Q: What does r²SCAN give for an O atom (bonded to 2 In, 1 Ga and 1 Zn; 3.05 Å from the defect) at an O vacancy (charge +2; the missing O was bonded to 2 In and 1 Zn; nearest metals In at 2.2 Å, Ga at 2.4 Å, Zn at 2.7 Å, Ga at 3.0 Å and In at 3.0 Å) in amorphous InGaZnO4 (remark: such values missed their lab check; a learned potential made the glass)?
A: The quadrupole coupling C_Q of ¹⁷O is 1.40 MHz and the field-gradient asymmetry η is 0.79.